Calculated properties

1. DyBr3 [R-3]: GGA-PBE density 4.03 g/cm³, signed distance to the hull of all other phases (positive above) -353 meV/atom; vs expt.: density = 4.78 g/cm³ (FeCl3 type)
2. NiP₃O₉ [P1]: r²SCAN density 2.53 g/cm³, cohesive energy of the solid 5.11 eV per atom
3. DyMo2Al4 [I4/mmm]: r²SCAN density 6.39 g/cm³, signed distance to the hull of all other phases (positive above) 9 meV/atom, Fermi-level density of states 0.45 per eV per atom
4. LiLuGe₂O₆ [P-31c]: r²SCAN density 6.95 g/cm³, signed distance to the hull of all other phases (positive above) 46 meV/atom, cohesive energy of the solid 5.50 eV per atom
5. Ni₃Pb₂Se₂ shandite: r²SCAN density 9.39 g/cm³, signed distance to the hull of all other phases (positive above) 115 meV/atom, cohesive energy of the solid 3.79 eV per atom, Fermi-level density of states 0.48 per eV per atom
6. Eu₃Pt₄In₂ [C2/c]: GGA-PBE density 11.72 g/cm³, signed distance to the hull of all other phases (positive above) 69 meV/atom, cohesive energy of the solid 4.45 eV per atom, Fermi-level density of states 0.95 per eV per atom
7. rhombohedral sodium niobium oxide [R3c]: r²SCAN density 4.55 g/cm³, signed distance to the hull of all other phases (positive above) -51 meV/atom, cohesive energy of the solid 5.95 eV per atom; vs expt.: NaNbO3 (perovskite type): density = 4.556 g/cm³ (X-ray cell volume)
8. Zr₂Te₃I [P6₃mc]: r2SCAN+rVV10 density 6.15 g/cm³, cohesive energy of the solid 4.53 eV per atom, Fermi-level density of states 0.26 per eV per atom
9. potassium disulfate [Imm2]: r²SCAN density 2.35 g/cm³, signed distance to the hull of all other phases (positive above) 61 meV/atom, cohesive energy of the solid 4.25 eV per atom; vs expt.: K2S2O7 (C2/c): density = 2.512 g/cm³ (298 K)
10. K₃RhO₄ [I-42m]: r²SCAN density 3.22 g/cm³, cohesive energy of the solid 3.60 eV per atom
11. CeCr2B6 [Immm]: GGA-PBE density 6.15 g/cm³, signed distance to the hull of all other phases (positive above) -35 meV/atom, cohesive energy of the solid 6.19 eV per atom, Fermi-level density of states 0.37 per eV per atom
12. Li₆SiS₄I₂ [Cc]: r²SCAN density 2.59 g/cm³, signed distance to the hull of all other phases (positive above) 30 meV/atom, cohesive energy of the solid 3.52 eV per atom
13. TmOI [P4/nmm]: GGA-PBE density 6.63 g/cm³, signed distance to the hull of all other phases (positive above) -80 meV/atom
14. Gd2MgCu2 [P4/mbm]: GGA-PBE density 6.94 g/cm³, signed distance to the hull of all other phases (positive above) -16 meV/atom, cohesive energy of the solid 3.42 eV per atom, Fermi-level density of states 0.95 per eV per atom
15. Cr₃TeBr₇ [P3m1]: r2SCAN+U density 4.46 g/cm³, signed distance to the hull of all other phases (positive above) 9 meV/atom
16. MgAl₂Te₂Cl₂ [P3m1]: r2SCAN+rVV10 density 3.46 g/cm³, cohesive energy of the solid 3.58 eV per atom
17. diiron silicide [P-3m1]: r²SCAN density 7.30 g/cm³, Fermi-level density of states 0.33 per eV per atom; vs expt.: Fe2Si (phase not stated): density = 7 g/cm³
18. ThP₂S₆ [P4₂/m]: r2SCAN+rVV10 density 3.43 g/cm³, signed distance to the hull of all other phases (positive above) -29 meV/atom, cohesive energy of the solid 4.53 eV per atom
19. TlNO2 [P31]: GGA-PBEsol density 5.56 g/cm³; vs expt.: TlNO2 (Pm-3m): density = 5.7 g/cm³ (298 K)
20. SrLu₂BeO₅ [I4/mcm]: r²SCAN density 8.64 g/cm³, signed distance to the hull of all other phases (positive above) 26 meV/atom, cohesive energy of the solid 6.62 eV per atom
21. Pb₂O(OH)I [C2/m]: r2SCAN+rVV10 density 6.38 g/cm³, signed distance to the hull of all other phases (positive above) 116 meV/atom, cohesive energy of the solid 3.64 eV per atom
22. Mg₂Sb₂O₅ [C2/c]: GGA-PBE density 3.69 g/cm³, signed distance to the hull of all other phases (positive above) 80 meV/atom, cohesive energy of the solid 4.53 eV per atom
23. Mn₅F₁₂ [P-1]: r²SCAN density 3.73 g/cm³, signed distance to the hull of all other phases (positive above) 18 meV/atom, cohesive energy of the solid 4.43 eV per atom, Fermi-level density of states 0.15 per eV per atom
24. Ba₂CaAs₂ [Ibam]: GGA-PBE density 4.27 g/cm³, signed distance to the hull of all other phases (positive above) 19 meV/atom, cohesive energy of the solid 3.45 eV per atom